{"compound": "Co2AuS4", "space_group": "I41/amd, No. 141", "system": "point defect Cu_{Co}, 1/8 substitution", "method": "DFT (r2SCAN)", "N(E) within ~0.4 eV of EF [states/eV per atom]": 0.421}
{"compound": "Ta3Ru2Al", "space_group": "P4/mmm, No. 123", "system": "(1 1 0) facet, 6.3 Å thick", "method": "HSE12s+SOC", "N(E) within ~0.2 eV of EF [states/eV per atom]": 0.533}
{"compound": "CaAl4", "space_group": "Fmmm, No. 69", "method": "DFT (PBEsol)", "elastic Debye temperature θD [K]": 282.3}
{"compound": "AgTl2AsSe4", "space_group": "P1, No. 1", "system": "point defect As_{Se} (q = 0) (site 3 of 4), supercell of 32 atoms", "method": "DFT (r2SCAN)", "total magnetization of the cell [μB]": 1, "largest single-site spin moment (m_max) [μB]": 0.194}
{"compound": "PNF2", "space_group": "Cmc21, No. 36", "system": "point defect Ge_{N}, 1/8 substitution", "method": "SCAN+rVV10", "total magnetization of the cell [μB]": 1, "largest single-site spin moment (m_max) [μB]": 0.334}
{"compound": "Sr2HfSnO6", "space_group": "P21/c", "system": "Nb substituting for Hf, 1 in 4", "method": "rev-vdW-DF2", "remark": "doubtful: it includes the strain energy of another functional's geometry", "substitution energy [eV]": 4.08}
{"compound": "Mg3Y3PdGa2", "space_group": "P31m, No. 157", "system": "point defect Ca_{Y}, 1/9 substitution", "method": "hybrid DFT (HSE06)", "substitution energy [eV]": 0.89}
{"compound": "CdZn4S3Se2", "space_group": "I-4m2", "method": "DFT (r2SCAN)", "formation energy from the elements [eV/atom]": -0.88}